[r2SCAN with semicore states] low-density a-InGaZnO4 model with ρ = 4.75 g·cm⁻³, O atom (bonded to 2 In and 1 Ga at 1.86 to 2.09 Å), non-defective cell, melt-quench realization 2 (remark: such values missed their lab check; a learned potential made the glass): quadrupole coupling C_Q of ¹⁷O = 4.33 MHz